At the GGA-PBE level, strontium yttrium iridium carbide (SrYIr4C4) (#22) shows a theoretical band gap of 0.00 eV.
According to HSE, scandium gallium indium nitride (ScGa2In3N6) (#8) has a theoretical band gap of 1.93 eV.
At the PBE0@PBE level, Sn2Si3Ge5 (#44) shows a theoretical band gap of 1.37 eV.
According to HSE06@PBE, SiGe5N8 (#6) ((001)-plane biaxial strain: +3%, cell clamped out of plane) has a theoretical band gap of 2.81 eV.
According to GGA-PBE, Mn6TeSe5 (#155) (remark: doubtful: the gap is so narrow that the bands may be crossed or inverted) has a theoretical band gap of 0.05 eV.
At the LDA level, Au2PbPAs (#38) shows a theoretical band gap of 0.00 eV.
According to GW (G0W0 from PBE), calcium zirconium oxide (CaZrO3) (#156) (ε_biax = -1% in the (0001) plane) has a theoretical band gap of 5.35 eV.
According to GGA-PBEsol, cadmium indium gallium oxide (Cd2InGa3O8) (#166) (ε_biax = +2.4% in the (0001) plane) has a theoretical band gap of 1.23 eV.